Crystal & Symmetry & System & Functional & Remark & Result \\
\hline
lone B ad-atom on Rh(110) & - & - & transition-state theory on RPBE with PBEsol's prefactor & the same calculation in r2SCAN+rVV10 missed its lab check on barriers & surface-diffusion hop rate per path, lowest-barrier direction, 25 °C 270000 s⁻¹; surface-diffusion hop rate per path, lowest-barrier direction, 100 °C 9.2e+06 s⁻¹; surface-diffusion hop rate per path, lowest-barrier direction, 250 °C 5.1e+08 s⁻¹; surface-diffusion hop rate per path, lowest-barrier direction, 400 °C 4.8e+09 s⁻¹ \\
cubic NbC & #225 & platinum substituting for niobium (PtNb) & RPBE on r2SCAN geometries & not checked against measurements; the ideal crystal is unstable in this method & defect formation energy of dissolved Pt, chemical potentials fixed by bulk Pt and bulk Nb 4.88 eV \\
amorphous Al2O3 on amorphous In3GaZn2O8 & - & Ga atom (bonded to 4 O at 1.89 to 2.01 Å and 1 F at 1.95 Å; bonded to the added F; 1.1 Å into the amorphous In3GaZn2O8 from the interface) at an O vacancy with added 2 F (charge 0; 0.7 Å into the amorphous In3GaZn2O8 from the interface) in a stack & PBEsol ΔSCF on HSE06 geometries & atoms' shifts narrowly missed their lab check; one small model of the interface & Ga 2p CLS vs. the same atom with the defect absent 0.28 eV; Ga 2p core-level shift in the initial-state approximation, with respect to the same atom in the absence of the defect 0.23 eV; Ga 2p chemical shift due to final-state effects, relative to the same atom in the defect-free system 0.05 eV \\
H2 adsorbed on silicon-terminated TaSi2(10-12) after deposition of 11.8 at./nm² of silicon & - & 1.53 nm² cell & rev-vdW-DF2 & this method missed its lab check on clean surfaces & adsorption energy E_ads (negative = bound) -0.08 eV; weakening of adsorption relative to the clean surface (positive if weaker) -0.02 eV \\